{"compound": "CaPb2WO6", "space_group": "C2/m, no. 12", "method": "GGA-PBEsol", "reciprocal of the direction-averaged inverse hole effective mass [mₑ]": 0.773, "shear modulus (VRH average) [GPa]": 35.94, "isotropic Young's modulus in the Voigt–Reuss–Hill (VRH) scheme [GPa]": 97.55, "Γ-point frequency of the computational cell's topmost phonon branch [cm⁻¹]": 789.1, "Poisson's ratio (Voigt–Reuss–Hill average)": 0.357, "longitudinal sound velocity vl (polycrystalline) [km/s]": 4.309}
{"compound": "Ni3S", "space_group": "Cmcm, no. 63", "system": "(001) plane strained biaxially by +4.5%, remaining dimensions unchanged", "method": "PET-OMat-S (machine-learned potential)", "E_strain [meV atom⁻¹]": 55.28, "average in-plane stress (σxx + σyy)/2 (tensile > 0) [GPa]": 14.52}
{"compound": "PtZn3", "space_group": "I4/mmm", "method": "r²SCAN", "phonon-induced electrical resistivity parallel to the basal plane at 300 K [μΩ·cm]": 8.506, "phonon resistivity ρph parallel to c at T = 300 K [μΩ·cm]": 15.33, "λ": 0.372, "electronic mean free path ℓ at 300 K [nm]": 12.33}
{"compound": "Ir2CuPtAl4", "space_group": "C222, no. 21", "method": "r²SCAN", "length of lattice vector a [Å]": 5.149, "cell length b [Å]": 8.183, "lattice parameter c [Å]": 5.217, "ρ [g/cc]": 11.35, "mean nearest-neighbour (NN) spacing [Å]": 2.573}